## Ta4FeP in P4/mcc, #124, +2.4% biaxial (001) strain at constant perpendicular cell length
r²SCAN results
calculated band gap: 0.00 eV